First-principles data

Ba2Sb2Te5 (No. 20) by r²SCAN → total magnetic moment per atom 0.00 Bohr magnetons per atom
Mn2W3B4 (No. 44) by r²SCAN (remark: the magnetic order is undecided) → total magnetic moment per atom 0.60 Bohr magnetons per atom
Ca3CTe (No. 139) by r²SCAN → total magnetic moment per atom 0.00 Bohr magnetons per atom
GdHBr (No. 166) by r2SCAN+rVV10 → total magnetic moment per atom 0.00 Bohr magnetons per atom
Co8NiGe (Cmmm) by r²SCAN → total magnetic moment per atom 1.45 Bohr magnetons per atom
Sr6(O2)7 (P21/m) by r²SCAN → total magnetic moment per atom 0.03 Bohr magnetons per atom
PtO5S (No. 2) by r2SCAN+rVV10 → total magnetic moment per atom 0.00 Bohr magnetons per atom
VSb2Se7 (No. 2) by r2SCAN+rVV10 → total magnetic moment per atom 0.00 Bohr magnetons per atom